At the PBEsol on HSE06 geometries level, the Sn-Sn pair (SnHf–SnHf) in monoclinic hafnia (space group No. 14) (charge -1, spin 1/2, about C1 symmetry, nucleus: Sn with 6 O at 2.03 to 2.21 Å, part of the defect, 4.0 Å from the atom with the most spin) (remark: this charge is never the stable one) shows a site spin magnetisation (Voronoi-cell integration) of 0.018 electrons.
According to HSE06-D3(BJ)//r²SCAN+rVV10, the reaction O-Si(SiCl3)Cl2* + tBuOH → O-Si(SiCl3)Cl(OtBu)* + HCl (co-reactant's ligand exchange; following O-H* + Si2Cl6 → O-Si(SiCl3)Cl2* + HCl; the grafted Si is bonded to one O of the surface; SiCl3 = trichlorosilyl) on (101) surface of α-cristobalite SiO$_{2}$ with 4.9 Q³ silanols per nm² (1.63 nm² cell) has a computed E$_{LUMO}$ − E$_{HOMO}$ of the thin slab before the step (surface states counted) of 6.80 eV, a vacuum-aligned highest occupied eigenvalue of the initial slab of -8.32 eV, a slab LUMO energy relative to vacuum before the reaction step of -1.52 eV, a computed final-state band gap E$_{g}$ of the thin slab (with surface states, without any gas-phase product) of 6.68 eV, an E$_{HOMO}$ − E$_{vac}$ of the slab after the reaction step with any gaseous product removed of -7.89 eV and a position of the reacted slab's lowest empty electronic state relative to E$_{vac}$ after release of any product gas of -1.21 eV.
According to r²SCAN+rVV10, the reaction SiH2Cl2(g) → SiH2Cl* + Cl* (dissociative adsorption) at the two atoms of one dimer (bare Si and bare Si) on 3C-SiC(001) (2×1), H-covered apart from the site (1.52 nm² cell) (remark: this method missed its lab check on barriers; no saddle was found; the barrier from the intact adsorbed state is unknown) has an E$_{a}$ from the start of the path of 0.00 eV.
According to r²SCAN ΔSCF on r²SCAN+rVV10 geometries, an O atom (bonded to C and Al, and to Si of the surface) of intact adsorbed AlMe2(OiPr) on Si(100)-(2×1), with one F on each dimer atom (coverage 0.85 per nm²) (remark: its lab check passed, but had no case like this; at best metastable, as a reacted form is lower) has a binding energy E$_{b}$ of the oxygen 1s level with respect to the vacuum level of the surface without adsorbates (calibrated to one measured line) of 538.88 eV.
According to ωB97M-V//r²SCAN+rVV10, CH$_{4}$ on mixed terminal-Cl/bridging-OH chlorinated α-Al$_{2}$O$_{3}$(0001) at 5.1 and 5.1 per nm² respectively (coverage 0.73 per nm², intact) (remark: not checked against measurements) has an adsorption energy E$_{ads}$ (negative = exothermic) of -0.09 eV.
According to optB88-vdW//rev-vdW-DF2, MoCl$_{5}$ on the (321) surface of molybdenum precovered with 16.2 boron atoms per nm² (1.11 nm² cell) (remark: the same calculation in rev-vdW-DF2 missed its lab check on clean surfaces; it may split as it lands; the search may have missed a lower arrangement of the layer) has an E$_{ads}$ (negative if bound) of -4.15 eV.